DFT results

compound	space group	system	theory	remark	result
La2Ni8GaCu	P-6m2	-	r²SCAN	doubtful	D(E) averaged from about 0.4 eV below to about 0.4 eV above EF 0.776 states/eV per atom
tetragonal Al12AgNiRh2	I4/mmm, No. 139	at 8 GPa	r²SCAN	-	D(E) averaged from about 0.4 eV below to about 0.4 eV above EF 0.306 states/eV per atom
orthorhombic V7TaN8	Fmm2, No. 42	-	LDA	-	D(E) averaged from about 0.4 eV below to about 0.4 eV above EF 0.187 states/eV per atom
orthorhombic Ni3RuSi8	Cmmm, No. 65	-	rev-vdW-DF2	-	D(E) averaged from about 0.4 eV below to about 0.4 eV above EF 0.239 states/eV per atom
orthorhombic NbHf3O8	Amm2, No. 38	+2.25% biaxial strain in the (001) plane, other dimensions held	WC	doubtful	D(E) averaged from about 0.4 eV below to about 0.4 eV above EF 0.305 states/eV per atom
orthorhombic ordered ZrS1.5Te0.5	Pmn2_1, No. 31	-3% biaxial strain in the (010) plane, other dimensions held	SCAN	-	D(E) averaged from about 0.4 eV below to about 0.4 eV above EF 0.332 states/eV per atom
La2Ni7	R-3m	-1% biaxial strain in the (0001) plane	GGA-PBEsol	-	D(E) averaged from about 0.4 eV below to about 0.4 eV above EF 0.905 states/eV per atom; strain energy 2.300 meV atom⁻¹; average in-plane stress (σxx + σyy)/2 (tensile > 0) -2.507 GPa
trigonal V2Hf3Se8Te2	P3m1, No. 156	-	PBE+D3(BJ)	-	D(E) averaged from about 0.4 eV below to about 0.4 eV above EF 0.481 states/eV per atom; spin polarisation in the vicinity of the Fermi level 55.49 %; max. atomic spin moment ms 1.295 μB
E-phase NiTiSi	-	at 3 GPa	SCAN	-	D(E) averaged from about 0.4 eV below to about 0.4 eV above EF 0.472 states/eV per atom
trigonal SnIn2Pd9	P-3m1, No. 164	on the lattice of Ag9In2Sn	RPBE	doubtful	D(E) averaged from about 0.4 eV below to about 0.4 eV above EF 0.640 states/eV per atom
RuPtCu2Al8	C2	+1% biaxial strain in the (001) plane	GGA-PBEsol	-	D(E) averaged from about 0.4 eV below to about 0.4 eV above EF 0.453 states/eV per atom
tetragonal Al2FeLa3O9	P4/mmm, No. 123	at 8 GPa	GGA-PBE	-	D(E) averaged from about 0.4 eV below to about 0.4 eV above EF 0.179 states/eV per atom; spin polarisation in the vicinity of the Fermi level -60.54 %
hexagonal ZnV4C3	P6_3/mmc, No. 194	-	GGA-PBEsol	-	D(E) averaged from about 0.4 eV below to about 0.4 eV above EF 0.496 states/eV per atom
Mn2Ta Laves phase	-	-1.6% biaxial strain in the (0001) plane	LDA	-	D(E) averaged from about 0.4 eV below to about 0.4 eV above EF 1.388 states/eV per atom
orthorhombic CoPtFeMn	Pmmm, No. 47	+1% biaxial strain in the (100) plane	rSCAN	doubtful: it relaxed to a cell whose proportions differ from the given one's by over 8%	D(E) averaged from about 0.4 eV below to about 0.4 eV above EF 0.695 states/eV per atom; max. atomic spin moment ms 3.623 μB; strain energy 0.717 meV atom⁻¹; average in-plane stress (σxx + σyy)/2 (tensile > 0) 0.963 GPa
Sb	Im-3m	-	GGA-PBEsol	doubtful	D(E) averaged from about 0.4 eV below to about 0.4 eV above EF 0.604 states/eV per atom; energy per atom referenced to the Pm-3m structure 127.4 meV atom⁻¹
trigonal ordered WSnS2.5Te1.5	P3m1, No. 156	-	LAK	-	D(E) averaged from about 0.4 eV below to about 0.4 eV above EF 0.217 states/eV per atom
La3TiBi2O9	Cmmm	-	WC	-	D(E) averaged from about 0.4 eV below to about 0.4 eV above EF 0.583 states/eV per atom
orthorhombic silver metagermanate	Cmc2_1, No. 36	on the lattice of Na2GeO3	PBE+D3(BJ)	doubtful	D(E) averaged from about 0.4 eV below to about 0.4 eV above EF 0.066 states/eV per atom
tetragonal Al2CoRu	I4mm, No. 107	-	GGA-PBEsol	-	D(E) averaged from about 0.4 eV below to about 0.4 eV above EF 0.535 states/eV per atom; ΔE relative to the P4/mmm ordered structure (33% unlike pairs) -8.066 meV atom⁻¹
tetragonal VYAs2	P4/mmm, No. 123	+3% biaxial strain in the (001) plane	LDA	-	D(E) averaged from about 0.4 eV below to about 0.4 eV above EF 0.866 states/eV per atom; max. atomic spin moment ms 1.816 μB
tetragonal VHfN2	P4/mmm, No. 123	no spin	r²SCAN	-	D(E) averaged from about 0.4 eV below to about 0.4 eV above EF 0.728 states/eV per atom; relative energy vs. FM start 468.3 meV per V atom
trigonal Bi2Ag3PS6	P-3m1, No. 164	-	GGA-PBE	doubtful	D(E) averaged from about 0.4 eV below to about 0.4 eV above EF 0.090 states/eV per atom
Ba	I4/mmm	-	GGA-PBEsol	-	D(E) averaged from about 0.4 eV below to about 0.4 eV above EF 1.398 states/eV per atom; intraband plasma frequency ωp (isotropic average) 3.010 eV; intraband plasma frequency ωp (E ∥ ab) 3.003 eV; c-axis unscreened plasma energy 3.023 eV; mean ρ0 × λ over crystal directions 23.09 10⁻¹⁶ Ω m²; ρ0λ within the basal plane 23.25 10⁻¹⁶ Ω m²
hexagonal Sn3Ti5	P6_3/mcm, No. 193	-	MS2	-	D(E) averaged from about 0.4 eV below to about 0.4 eV above EF 0.802 states/eV per atom
orthorhombic TiTa5C6	Cmmm, No. 65	-0.75% uniaxial strain along [100]	GGA-PBEsol	doubtful	D(E) averaged from about 0.4 eV below to about 0.4 eV above EF 0.302 states/eV per atom
trigonal ordered Hf0.5Zr0.5Mo2N3	P3m1, No. 156	-	LDA	-	D(E) averaged from about 0.4 eV below to about 0.4 eV above EF 0.390 states/eV per atom
hexagonal ZrHf5N6	P-6m2, No. 187	-3% biaxial strain in the (0001) plane	r²SCAN	-	D(E) averaged from about 0.4 eV below to about 0.4 eV above EF 0.264 states/eV per atom; average in-plane stress (σxx + σyy)/2 (tensile > 0) -21.45 GPa
orthorhombic VNb3O8	Cmmm, No. 65	-	vdW-DF	not the ground state	D(E) averaged from about 0.4 eV below to about 0.4 eV above EF 0.460 states/eV per atom; spin polarisation in the vicinity of the Fermi level 32.70 %; max. atomic spin moment ms 2.044 μB
monoclinic ordered Ta0.375Nb0.625N	Pm, No. 6	-	GGA-PBE	-	D(E) averaged from about 0.4 eV below to about 0.4 eV above EF 0.196 states/eV per atom
rhombohedral Pd3Li2TeO8	R-3m, No. 166	-	PBE+rVV10L	-	D(E) averaged from about 0.4 eV below to about 0.4 eV above EF 0.484 states/eV per atom
tetragonal AgCa2Ge	P4/mmm, No. 123	-	PBE+D3	doubtful: the average over energy may be far from the value at the Fermi level itself, and can even change the other way	D(E) averaged from about 0.4 eV below to about 0.4 eV above EF 0.376 states/eV per atom